Simulation summary

Crystal  Space group  System  Functional  Result
Ti-Pt-Zn compound TiPt3Zn2  P-3m1  -  r²SCAN  states at the Fermi level 0.53 per eV per atom
BaCuScTeSe2  Cmcm  -  r²SCAN+rVV10  quadrupole coupling size (Cu) 7.04 MHz; highest NQR line (Cu) 3.69 MHz; field gradient Vzz (Sc) 0.95 ×10²¹ V/m²; field gradient's asymmetry (Sc) 0.14; quadrupole coupling size (Sc) 5.03 MHz; highest NQR line (Sc) 1.08 MHz
SrZn3(CO3)4  R32  -  r²SCAN  electron effective mass 1.00 m_e
Dy2AlGe2 (dysprosium aluminum germanide)  P4/mbm  -  r²SCAN  states at the Fermi level per eV per atom of its element (Dy 5d) 0.41; states at the Fermi level per eV per atom of its element (Al 3p) 0.11; states at the Fermi level per eV per atom of its element (Ge 4s) 0.040; states at the Fermi level per eV per atom of its element (Ge 4p) 0.17
Y2AsP  P4/mmm  -  r²SCAN  mean Bader basin volume (Y) 15.3 Å³; mean Bader basin volume (As) 32.8 Å³; mean Bader basin volume (P) 31.9 Å³
Y3Ca2Si3O13  P6_3/m  -  r²SCAN  mean Bader basin volume (Ca) 11.8 Å³; mean Bader basin volume (Y) 12.4 Å³; mean Bader basin volume (Si) 2.8 Å³; mean Bader basin volume (O) 14.8 Å³
Sc-Ga-Al compound Sc4Ga2Al5  P2/m  -  r²SCAN  unscreened plasma energy of free electrons 3.59 eV; least unscreened plasma energy over polarisations 3.09 eV; lowest plasmon 14.78 eV; sunlight absorbed by an opaque piece 42 %; daylight through a 10 nm film 22 %; width of hyperbolic range 0.00 eV
RbCON4H  P-1  -  r²SCAN shifted to the HSE06 gap  onset of direct absorption at 1 per μm 5.35 eV; computed onset above band gap 0.15 eV; onset of direct absorption at 10 per μm 5.43 eV; direct absorption at 589 nm 0.00 per μm; efficiency of an ideal solar cell 0.5 μm thick by direct absorption 0.0 %
Hf-Ta-Mo compound HfTa6Mo2  C2/m  -  r²SCAN  colour CIELAB (L*) 76; colour CIELAB (a*) 2; colour CIELAB (b*) 1; colour CIELAB (C*) 3
TiTcFeSb  F-43m  121Sb Mössbauer spectrum  r²SCAN  isomer shift against InSb (Sb) 4.22 mm/s; quadrupole coupling (Sb) 0.00 mm/s
Na2USnS4 (sodium uranium tin sulfide)  P2/m  -  r²SCAN shifted to the HSE06 gap  refractive index at long wavelengths 2.51; electronic permittivity 6.29; refractive index at 589 nm 2.83; birefringence at long wavelengths 0.338; birefringence at 589 nm 0.566; onset of direct absorption at 1 per μm 2.12 eV
Ba-Mg-Au-Sn compound BaMgAuSn2  I-4m2  -  r²SCAN  permittivity at 633 nm (ε1) 4.8; permittivity at 633 nm (ε2) 14
UNp2TaN4 (uranium neptunium tantalum nitride)  P2/m  -  r²SCAN  volume 13.5 Å³/atom
RhSbS3  P2_1/m  -  r²SCAN+rVV10 shifted to the HSE06 gap  computed onset above band gap 0.44 eV; onset of direct absorption at 10 per μm 1.19 eV; direct absorption at 589 nm 29 per μm; efficiency of an ideal solar cell 0.5 μm thick by direct absorption 14.9 %
FrMnP (francium manganese phosphide)  P4/nmm  -  r²SCAN+rVV10  field gradient Vzz (P) -0.32 ×10²¹ V/m²; field gradient's asymmetry (P) 0.00
cadmium sulfite-II  -  -  r²SCAN  hole mass (along [10−1]) 2.3 m_e; hole mass (at 25° from [101]) 3.0 m_e; hole mass (along b) 7.0 m_e